{"formula": "trigonal ordered In₀.₅Ga₀.₅P₀.₅As₀.₅", "sg": "P3m1", "xc": "HSE06", "calculated band-gap energy [eV]": 0.82}
{"formula": "B2PAs", "sg": "P-4m2", "case": "-1.5% biaxial strain in the (100) plane", "xc": "PBEsol", "calculated band-gap energy [eV]": 0.80}